Computed values

reaction Ru(Me-amd)2(CO)2* → Ru(Me-amd)(CO)2* + Me-amd* on Ru(0001) precovered with 10.1 H per nm², 1.59 nm² cell, Me-amd: N,N'-dimethylacetamidinate by optB88-vdW//rev-vdW-DF2 (remark: the same calculation in rev-vdW-DF2 missed its lab check on clean surfaces' barriers; the search may have missed a lower arrangement of the layer) -> activation energy from the adsorbed reactant 0.34 eV, ETS relative to the gas-phase reactant -3.23 eV
AlHCl* → AlCl* + H* on η2-CuAl(001) (Al/Cu-terminated, axis convention b < c < a) by RPBE//rev-vdW-DF2 -> activation energy from the adsorbed reactant 0.93 eV
dissociation of adsorbed NHN into adsorbed N2 and H on Ir(100) by optB88-vdW//rev-vdW-DF2 (remark: the same calculation in rev-vdW-DF2 missed its lab check) -> activation energy from the adsorbed reactant 0.99 eV
surface step Zr(CH3O)(CH3)* → Zr(CH3O)* + CH3* on Al-terminated ZrAl3(110) with the D0₂₃ structure by RPBE//rev-vdW-DF2 (remark: the saddle has no imaginary mode on a rigid slab) -> activation energy from the adsorbed reactant 0.65 eV
HCOOH* → CHOH* + O* on Rh(111) with 2.5 nm⁻² of preadsorbed N,N'-dimethylacetamidinate, 1.57 nm² cell, Me-amd: N,N'-dimethylacetamidinate by optB88-vdW//rev-vdW-DF2 (remark: the same calculation in rev-vdW-DF2 missed its lab check on clean surfaces' barriers; the barrier may be too high, as the path starts above the reactants' lowest state) -> activation energy from the adsorbed reactant 1.10 eV, transition-state energy relative to the separately adsorbed products 0.84 eV
reaction Al(dmap)Cl2* → Al(dmap)Cl* + Cl* on Al-terminated NiAl(100), dmap: 1-dimethylamino-2-propoxide by r2SCAN+rVV10//rev-vdW-DF2 (remark: the same calculation in rev-vdW-DF2 missed its lab check) -> activation energy from the adsorbed reactant 0.07 eV, ETS relative to the gas-phase reactant -2.78 eV
reaction MoH2Cp2* → MoH2(Cp)* + (Cp)* on Mo(321) by RPBE//rev-vdW-DF2 (remark: an adsorbate's ring lies on the surface, and has nearly left its metal; the saddle has no imaginary mode on a rigid slab; it probably has a faster way to split; the top lies below the separated reactants or products) -> activation energy from the adsorbed reactant -0.04 eV
Ru(C2H5)Cl3(ads) → RuCl3(ads) + C2H5(ads) on mixed-terminated (Al/Ru) RuAl(110) by optB88-vdW//rev-vdW-DF2 (remark: the same calculation in rev-vdW-DF2 missed its lab check; further bonds break past the saddle) -> activation energy from the adsorbed reactant 0.65 eV